Calculated properties

crystal & system & functional & remark & Ga 2p3/2 binding energy (referenced to the vacuum level of the adsorbate-free surface, calibrated to one measured line) [eV] \\
\hline
beta-Ga₂O₃ (010) (clean surface) & surface Ga atom (bonded to 3 O, and to Br of the adsorbate; 0.1 Å below the adsorbate-free surface's top heavy atom; Ga-O 1.81 to 1.87 Å, Ga-adsorbate Br 2.41 Å) beside reacted HBr (split into Br (on Ga) and H (on O)), θ = 0.73 nm⁻² & PBEsol ΔSCF on r2SCAN+rVV10 geometries & its lab check passed, but had no case like this; the surface is metastable, as it has a lower form; its calibration, in a metal, may not carry over; other products may be lower & 1123.79 \\